Computed values

LDA run on BiInTa2Se8 (P2) (remark: doubtful: it includes the strain energy of another functional's geometry) finished: E_form = -0.51 eV per atom
LDA run on ScYSi2O7 (C2) (remark: doubtful: it includes the strain energy of another functional's geometry) finished: E_form = -3.59 eV per atom
PBE run on Na3CaBiSe4 (P-43m) finished: E_form = -0.90 eV per atom
PET-OMat-S (machine-learned potential) run on TiGe3C4 (P3m1) finished: E_form = 0.27 eV per atom
PBEsol run on Y2HfTiO7 (Cm) (remark: doubtful: it includes the strain energy of another functional's geometry) finished: E_form = -3.44 eV per atom
PBE run on Co8Ge5Si3 (R3) finished: E_form = -0.33 eV per atom
PBEsol run on Zr4MoN5 (R-3m) (remark: doubtful: it includes the strain energy of another functional's geometry) finished: E_form = -1.83 eV per atom
r2SCAN run on TlGa3AlSb5 (R3m) finished: E_form = -0.15 eV per atom
PBE run on SmCo4Sb6 (I-42m) finished: E_form = -0.16 eV per atom
MACE-MPA-0 (machine-learned potential) run on PtTa4C4Sn (P3m1) finished: E_form = 0.05 eV per atom
LAK run on PbAl2ZrSe6 (I-42m) (remark: doubtful: it includes the strain energy of another functional's geometry) finished: E_form = -0.62 eV per atom
PBE run on Mn4CP2 (P-62m) finished: E_form = -0.36 eV per atom
PBEsol run on HfWO5 (Pmc2_1) finished: E_form = -2.53 eV per atom
PBE+D3(BJ) run on chalcopyrite lithium indium ditelluride (remark: doubtful: it includes the strain energy of another functional's geometry) finished: E_form = -0.67 eV per atom
PBE+U run on Li3Ni2VO6 (C2/m) finished: E_form = -1.94 eV per atom
SevenNet-0 (machine-learned potential) run on Al3PAs2 (Imm2) finished: E_form = -0.55 eV per atom
LDA run on Sc2GaAlSe6 (Cm) finished: E_form = -1.14 eV per atom
PBEsol run on ZrMoCoSi2 (I-4m2) finished: E_form = -0.49 eV per atom
PBE run on SrCaAu4As4 (C2/m) (remark: doubtful: it includes the strain energy of another functional's geometry) finished: E_form = -0.46 eV per atom
PBE+D3(BJ) run on Ga2SeS (P-6m2) finished: E_form = -0.63 eV per atom
PBE run on A-site-ordered spinel CuGaCr4S8 finished: E_form = -0.72 eV per atom
PBEsol run on BeCdNCl (P3m1) finished: E_form = -0.32 eV per atom
r2SCAN run on ZrV4N5 (Immm) finished: E_form = -1.28 eV per atom
PBE run on Sr3Ti2HfO9 (P4/mmm) finished: E_form = -3.20 eV per atom